Computed values

1. gallia (P6$_{3}$/mmc): DFT (PBEsol) energy relative to the C2/m structure 68.41 meV/atom
2. AlNbO4 (P2/c): DFT-LDA (remark: doubtful: it includes the strain energy of another functional's geometry) energy relative to the C2/m structure -3.09 meV/atom
3. indium sulphide (R-3c): DFT (PBEsol) energy relative to the C2/m structure -11.30 meV/atom
4. gallium orthoniobate (Pnc2): optB88-vdW (remark: doubtful: it includes the strain energy of another functional's geometry) energy relative to the C2/m structure 8.27 meV/atom
5. AgBO2 (I-42d): r2SCAN+rVV10 (remark: doubtful: two programs disagree under rev-vdW-DF2) energy relative to the C2/m structure 11.36 meV/atom
6. dilithium peroxide (Pnma): DFT (PBEsol) energy relative to the C2/m structure -7.19 meV/atom
7. SiSSe (Ima2): SevenNet-0+D3(BJ) (machine-learned potential) energy relative to the C2/m structure 7.51 meV/atom
8. MoAs2 (C2/m), started as C2: HSE06 hybrid DFT (remark: doubtful: it includes the strain energy of another functional's geometry) energy relative to the C2/m structure 0.02 meV/atom